DFT results

Compound, Space group, Case, Method, Remark, Mean atomic volume [Å3/atom]
trigonal InAl3N2P2, P3m1, -, r2SCAN+SOC, -, 16.5
L12 FeCu3, Pm-3m, -, rVV10, not the ground state, 12.3
hexagonal Hf2TiMnAl3, P6mm, -, DFT-PBEsol, -, 16.3
trigonal In2AlNSb2, P3m1, at 2 GPa, DFT (LDA), -, 24.2